Simulation summary

| compound | space group | system | functional | remark | result |
|---|---|---|---|---|---|
| Sr2Au3Ag4 | Fmmm, no. 69 | uniaxial strain ε = +1.5% along [001] | MACE-MPA-0 (machine-learned potential) | - | strain energy per atom 1.104 meV per atom; uniaxial stress σ (positive in tension) 1.038 GPa |
| rhombohedral graphite (C) | - | uniaxial strain ε = +0.5% along [11-20] | r²SCAN+rVV10 | - | strain energy per atom 0.681 meV per atom; uniaxial stress σ (positive in tension) 5.276 GPa |
| BiSbO2Se | Cmmm, no. 65 | under biaxial strain of -2.25% in the (001) plane | PBEsol | - | strain energy per atom 11.10 meV per atom; ⟨σ∥⟩ (tension positive) -4.675 GPa |
| V3NbAl2N2 | P3m1, no. 156 | (11-20) biaxial strain, ε∥ = +3%, ε⊥ = 0 | r2SCAN | doubtful | strain energy per atom 29.93 meV per atom |
| PdTeI2 | P21/m | +1.5% shear strain between [100] and [010] | LDA | - | strain energy per atom 0.410 meV per atom; τ_shear 0.303 GPa |
| CsBe4As3 | P4/mmm | +1.5% uniaxial strain along [001] | PET-MAD-S 1.6 (machine-learned potential) | - | strain energy per atom 0.884 meV per atom; uniaxial stress σ (positive in tension) 0.995 GPa |
| In5AlP4As2 | P3m1, no. 156 | under biaxial strain of +2% in the (11-20) plane | SevenNet-0+D3(BJ) (machine-learned potential) | - | strain energy per atom 6.327 meV per atom; ⟨σ∥⟩ (tension positive) 1.982 GPa |
| Ru9Al | P-6m2 | -1.5% biaxial strain in the (11-20) plane, other dimensions held | GFN1-xTB (tight binding) | - | strain energy per atom 8.715 meV per atom; ⟨σ∥⟩ (tension positive) -7.603 GPa |
| K5AgO2Se | P4/mmm | -2% uniaxial strain along [001] | PET-OMat-S+D3(BJ) (machine-learned potential) | - | strain energy per atom 2.129 meV per atom; uniaxial stress σ (positive in tension) -1.232 GPa |
| Sc3RuIr2Al3 | P-62m, no. 189 | uniaxial strain ε = -1.2% along [0001] | PBEsol | - | strain energy per atom 0.841 meV per atom; uniaxial stress σ (positive in tension) -1.417 GPa |
| Ge3Si | P21/m | +2% biaxial strain in the (001) plane | LDA | - | strain energy per atom 9.399 meV per atom; ⟨σ∥⟩ (tension positive) 3.431 GPa |
| In5AlN4P2 | P3m1, no. 156 | uniaxial strain ε = -2% along [11-20] | PET-OMat-S (machine-learned potential) | - | strain energy per atom 1.918 meV per atom; uniaxial stress σ (positive in tension) -1.629 GPa |
| CrRuIrGa | R3m, no. 160 | uniaxial strain ε = -2% along [1-100] | PBEsol | - | strain energy per atom 6.177 meV per atom; uniaxial stress σ (positive in tension) -7.500 GPa |
| Ir7Ni3 | C2/m, no. 12 | under biaxial strain of +2.25% in the (001) plane | SevenNet-0 (machine-learned potential) | - | strain energy per atom 15.15 meV per atom; ⟨σ∥⟩ (tension positive) 7.792 GPa |
| Al2Ti2O7 | C2/c, no. 15 | uniaxial strain ε = +2.25% along [001] | rigid-ion Morse (force field) | - | strain energy per atom 2.652 meV per atom; uniaxial stress σ (positive in tension) 3.362 GPa |
| orthorhombic Bi2Se3 | - | under biaxial strain of -1.5% in the (001) plane | GFN1-xTB (tight binding) | doubtful: it relaxed to a cell whose proportions differ from the given one's by over 8% | strain energy per atom 3.494 meV per atom; ⟨σ∥⟩ (tension positive) -1.507 GPa |